First-principles data

| Crystal | Symmetry | Case | Functional | Transition level ε(+/-) measured from the VBM [eV] | Transition level ε(+/-) measured down from the CBM [eV] |
|---|---|---|---|---|---|
| Ag2CdSiTeSe3 | Cm | interstitial H | HSE06 hybrid DFT | 0.92 | 0.29 |
| Rb2Bi2(SeO3)3F2 | Cm | Sn on Bi's site, site 2a at 0.71 0 0.18 | r2SCAN with HSE06 band edges | 2.52 | 2.01 |